First-principles data

Task: estimate the rSCAN result for BaSrTiSnO6 [Pmmm] (remark: doubtful: it includes the strain energy of another functional's geometry).
Answer: ΔE$_{mix}$ vs. P4/mmm Ba$_2$TiSnO$_6$ and P4/mmm Sr$_2$TiSnO$_6$ 3.520 meV per atom